Simulation summary

1. WMoS2Se2 [P3m1], +1.5% biaxial strain in the (0001) plane: vdW-DF-C09 (remark: doubtful) electron band mass 0.74 m_e